DFT results

GGA-PBE predicts that monoclinic Ca4ScNbSe8 (C2/m) has an average distance from the Ca site to the atoms in its nearest-neighbour shell of 3.234 angstrom.